HSE06 at r²SCAN's lattice run on 4H-SiC [P63mc], Mg on Si's site next to interstitial F, 4H polytype, charge -1, C1 but nearly Cs symmetry (remark: the structure changed as it relaxed; further local modes may be missing) finished: F–C bond length at the defect = 1.409 Å, Mg–F bond length at the defect = 1.776 Å